Formula  Space group  Theory  Result
Cs2 H6 In1 Y1  Fm-3m, No. 225  HSE06  calculated smallest direct band-gap energy Eg,dir 2.09 eV; crystal density 3.61 g/cc; E_compound − E_competing phases 252 meV atom⁻¹
In1 Ni2 Sb1 Ti2  P-4m2, No. 115  HSE06  calculated smallest direct band-gap energy Eg,dir 0.55 eV
Ag1 Bi1 Br6 Rb2  I4/m, No. 87  HSE06  calculated smallest direct band-gap energy Eg,dir 3.38 eV
LaAuOF2  Pnma  HSE06  calculated smallest direct band-gap energy Eg,dir 4.10 eV